Computed values

| formula | system | theory | remark | result |
|---|---|---|---|---|
| a free-standing (-111) film of 6 cation layers cut from monoclinic (P21/c) HfO2 | bare, doped with 1 Ti for Hf per 44 Å² cell, dopants in the middle layers | r2SCAN on r2SCAN+rVV10 geometries | not checked against measurements | solution energy (taking up rutile TiO2 and giving off monoclinic HfO2) 0.314 eV per Ti; magnitude of the change on doping in the vacuum-level step 0.10 eV |
| slab model of the orthorhombic Pca21 Hf0.5Zr0.5O2 (001) surface (free-standing, 6 cation layers) | polar axis c, Hf and Zr in alternate planes, 1×2 cell, with 2 × (OH⁻ added on the positive face and H⁺ added on the negative face), doped with 1 Ti for Hf per 53 Å² cell, dopants in the middle layers | LDA on r2SCAN+rVV10 geometries | not checked against measurements | solution energy (taking up rutile TiO2 and giving off monoclinic HfO2) 0.245 eV per Ti |
| slab model of the tetragonal ZrO2 (101) surface (P42/nmc, free-standing, 6 cation layers) | indexed on a 3.6 × 3.6 × 5.2 Å cell, bare, doped with 1 Ti for Zr per 45 Å² cell, dopants in the middle layers | one-shot HSE06 on r2SCAN+rVV10 orbitals and geometries | not checked against measurements | solution energy (taking up rutile TiO2 and giving off monoclinic ZrO2) 0.301 eV per Ti |